First-principles data

Within DFT-PBEsol, the Co impurity on the (0001) surface of hexagonal Ru in #194 ((01-19) vicinal, no reconstruction, terraces averaging 10.5 Å in width separated by alternating A- and B-type steps, for the close-packed A-step with a square microfacet, coverage of one Co per 8.1 Å of step, Co adatom in a threefold fcc hollow of the terrace) (remark: not checked against measurements; on a coarse k-mesh) is found to have a relative energy ΔE with respect to the preferred terrace adatom site of 0.26 eV.